Simulation summary

Task: estimate the r²SCAN result for FeGaMn2Pt4 (space group I4/mmm, tetragonal).
Answer: formation energy per atom -0.64 eV per atom

Task: estimate the r2SCAN+rVV10 result for KO3Pd2 (space group R-3m, rhombohedral).
Answer: formation energy per atom -0.94 eV per atom

Task: estimate the r2SCAN+rVV10 result for BiCaCs (space group Pnma, orthorhombic).
Answer: formation energy per atom -0.87 eV per atom

Task: estimate the r²SCAN result for Tl3PrTe4 (space group R-3m).
Answer: formation energy per atom -0.74 eV per atom

Q: What does r²SCAN give for Nb5Rh3O (space group P63/mcm)?
A: The formation energy per atom is -0.77 eV per atom.

Task: estimate the HSE result for LuO4RbSi (space group P2_1, monoclinic).
Answer: formation energy per atom -2.97 eV per atom

Q: What does r2SCAN+rVV10 give for TlSrI3 (space group Pnma)?
A: The formation energy per atom is -1.44 eV per atom.

Q: What does r2SCAN+rVV10 give for F6NaNi2 (space group P6_3/mcm, hexagonal)?
A: The formation energy per atom is -2.32 eV per atom.

Q: What does r²SCAN give for Ca2N4SnZn2 (space group R-3m, rhombohedral)?
A: The formation energy per atom is -0.56 eV per atom.

Task: estimate the r²SCAN result for AlPS4 (aluminum thiophosphate) (space group P-42c, tetragonal).
Answer: formation energy per atom -0.70 eV per atom

Q: What does r²SCAN give for Li2Mg4GeAs2 (space group P3m1)?
A: The formation energy per atom is -0.70 eV per atom.

Task: estimate the r²SCAN result for Cr2InMn3O9 (space group P6_3cm, hexagonal).
Answer: formation energy per atom -2.10 eV per atom

Q: What does r2SCAN+rVV10 give for Hg4Ni (space group Im-3m, cubic) (NM calculation)?
A: The formation energy per atom is -0.01 eV per atom.
Experimentally, Hg4Ni (Im-3m) has a formation enthalpy of -2.4 kcal/mol.

Task: estimate the r²SCAN result for Ni3P6Si3Sr2 (space group R32, rhombohedral).
Answer: formation energy per atom -0.51 eV per atom

Task: estimate the r2SCAN+rVV10 result for AuBr4CoSe2 (space group Cc, monoclinic).
Answer: formation energy per atom -0.25 eV per atom

Task: estimate the r²SCAN result for As3BaPd4Pt (space group Cmcm, orthorhombic).
Answer: formation energy per atom -0.67 eV per atom

Q: What does r²SCAN give for Ir2NiSi2Y (space group Imma, orthorhombic)?
A: The formation energy per atom is -0.97 eV per atom.

Q: What does r²SCAN give for BGa2Ir4Tm (space group P2/m, monoclinic)?
A: The formation energy per atom is -0.61 eV per atom.

Q: What does r²SCAN give for beta-lithium nitride (space group P6_3/mmc, hexagonal)?
A: The formation energy per atom is -0.44 eV per atom.
Experiment gives Li3N (P6/mmm) a formation enthalpy of -164.56 kJ/mol, or -0.42639 eV/atom (298 K).

Task: estimate the GGA-PBE result for KMnI4 (space group Fdd2).
Answer: formation energy per atom -0.68 eV per atom

Q: What does r²SCAN give for BNbRu3 (space group Pm-3m, cubic) (NM calculation)?
A: The formation energy per atom is -0.29 eV per atom.

Task: estimate the GGA-PBE result for Bi2Cs2NaY (space group Ibam, orthorhombic).
Answer: formation energy per atom -0.61 eV per atom

Task: estimate the r²SCAN result for Al3Ca2Zn (space group P6_3/mmc, hexagonal).
Answer: formation energy per atom -0.33 eV per atom

Q: What does r2SCAN+U give for BBa3O6V (space group P-3, trigonal)?
A: The formation energy per atom is -2.92 eV per atom.